First-principles data

| Formula | Space group | Case | Theory | Remark | ⟨v$_F$⟩ [×10⁵ m/s] |
|---|---|---|---|---|---|
| tetragonal Ni$_2$LuGe$_2$ | I4/mmm, #139 | structure optimized with r2SCAN | LAK | - | 5.49 |
| Tl | P63/mmc | r2SCAN structure | LAK | - | 12.7 |
| CoTe2 | P-3m1 | r2SCAN structure | DFT-r2SCAN | without dispersion, so weakly bound layers or chains may lie too far apart | 6.35 |
| MoSn2 | P6222 | r2SCAN structure | DFT-HSE06 | - | 4.68 |
| half-Heusler RuHfSb | - | structure optimized with r2SCAN | DFT-HSE06 | - | 4.36 |
| cubic Rh$_6$Ti$_2$B | Fm-3m, #225 | structure optimized with r2SCAN | r2SCAN + spin-orbit coupling | - | 4.64 |
| WAs2 | C2/m | r2SCAN structure, axes b < c < a | r2SCAN + spin-orbit coupling | - | 4.25 |
| hexagonal GaPdHf | P-62c, #190 | structure optimized with r2SCAN | LAK | - | 2.82 |
| hexagonal Ni$_6$MgGe$_6$ | P6/mmm, #191 | structure optimized with r2SCAN | r2SCAN + spin-orbit coupling | - | 4.13 |
| orthorhombic WP | - | r2SCAN-relaxed structure, b < a < c | DFT-PBEsol | - | 4.50 |
| tetragonal Zn$_2$CaGe$_2$ | I4/mmm, #139 | structure optimized with r2SCAN | r2SCAN + spin-orbit coupling | - | 7.86 |
| LaRh3Ga2 | P6/mmm | r2SCAN structure | r2SCAN + spin-orbit coupling | - | 6.54 |
| orthorhombic NiYC$_2$ | Amm2, #38 | r2SCAN-relaxed structure, a < b < c | DFT-PBEsol | the lattice has imaginary phonons at 295 K in one or more functionals | 4.05 |
| orthorhombic BaLiGe$_2$ | Pnma, #62 | r2SCAN-relaxed structure, b < a < c | DFT-r2SCAN | - | 6.58 |
| tetragonal Tl$_2$Pd | I4/mcm, #140 | structure optimized with r2SCAN | DFT-PBEsol | - | 7.81 |
| orthorhombic Re$_2$P | Pnma, #62 | r2SCAN-relaxed structure, b < a < c | DFT-r2SCAN | - | 5.09 |
| Cu | Fm-3m | r2SCAN structure | DFT-PBEsol | - | 10.9 |
| T2-V$_5$SiB$_2$ | - | structure optimized with r2SCAN | LAK | - | 3.41 |
| cubic Pd$_3$LaS$_4$ | Pm-3n, #223 | structure optimized with r2SCAN | DFT-PBEsol | - | 3.41 |
| MnP-type RhAs | - | r2SCAN-relaxed structure, b < a < c | DFT-HSE06 | - | 5.28 |
| Li2AgGe | R-3m | r2SCAN structure | DFT-PBEsol | - | 8.99 |
| orthorhombic GaRhY | Pnma, #62 | r2SCAN-relaxed structure, b < a < c | DFT-PBEsol | - | 4.15 |
| tetragonal ZrSiTe | P4/nmm, #129 | structure optimized with r2SCAN | DFT-r2SCAN | without dispersion, so weakly bound layers or chains may lie too far apart | 7.25 |
| hexagonal Ni$_{12}$Lu$_2$P$_7$ | P-6, #174 | structure optimized with r2SCAN | DFT-PBEsol | - | 1.93 |
| orthorhombic PbPdCa | Pnma, #62 | r2SCAN-relaxed structure, b < a < c | r2SCAN + spin-orbit coupling | - | 5.00 |
| trigonal Ti$_3$O | P-31c, #163 | structure optimized with r2SCAN | DFT-r2SCAN | - | 1.68 |
| tetragonal BiBa$_2$ | I4/mmm, #139 | structure optimized with r2SCAN | DFT-HSE06 | without dispersion, so weakly bound layers or chains may lie too far apart | 4.06 |
| tetragonal IrLaGe | I4$_1$md, #109 | structure optimized with r2SCAN | DFT-PBEsol | - | 3.50 |
| TiP-type HfAs | P6$_3$/mmc, #194 | structure optimized with r2SCAN | DFT-HSE06 | - | 6.04 |
| tetragonal Mo$_5$As$_4$ | I4/m, #87 | structure optimized with r2SCAN | LAK | - | 4.52 |
| orthorhombic Ni$_2$SrP$_4$ | Fddd, #70 | r2SCAN-relaxed structure, a < b < c | r2SCAN + spin-orbit coupling | - | 4.14 |
| LuCoGa5 | P4/mmm | r2SCAN structure | LAK | - | 7.88 |